First-principles data

compound  symmetry  functional  result
MgGeAs2  I-42d  r2SCANh  ΔE_f -0.37 eV per atom
CaZn2Sb2  P-3m1  r²SCAN  bulk modulus B_0 50 GPa